Calculated properties

formula  case  functional  remark  result
(10-10) surface of β-Si₃N₄ bearing 4.5 NH₂ and 4.5 NH per square nanometer  gain peak (mostly the N-H stretch of NH bonded to two Si; the higher in wavenumber of 2 such) in the infrared difference spectrum (after less before, reacting groups only, field normal to the surface, 20 cm-1 line width) of the step N-H* + Hf(NMe2)4 → N-Hf(NMe2)3* + HNMe2, supercell cross-section 1.3 nm²  r2SCAN+rVV10  such values missed their lab check in r2SCAN+rVV10; the product may have lower forms  wave number (harmonic) 3556 cm^-1
amorphous SiO₂ with 4.1 × 10¹⁴ OH groups/cm²  reaction O-H* + SiI4 → O-SiI3* + HI (first ligand exchange), slab area 1.45 nm² per cell  HSE06-D3(BJ)//r2SCAN+rVV10 with a ωB97M-V cluster correction  not checked against measurements; one patch of a glass that a learned potential made  energy of adsorption of the unreacted species (exothermic taken as negative) -1.11 eV; reaction energy with reactants and products at infinite separation -0.75 eV; reaction energy from isolated reactants to adsorbed products (before desorption) -1.02 eV; desorption energy of the gas-phase product 0.27 eV